Computed values

CoTi2, (001)-oriented slab, about 10 Å thick ({100} on the underlying cubic axes), with Zr for the outermost Ti by PBEsol → average DOS within approximately ±0.2 eV of the Fermi level 1.114 states/eV per atom, electron spin polarization in an energy window around EF -12.73 %, largest on-site spin moment 0.852 μB
AlLa2Pd6 [P-3m1] by rMS-RPBEl → average DOS within approximately ±0.2 eV of the Fermi level 0.267 states/eV per atom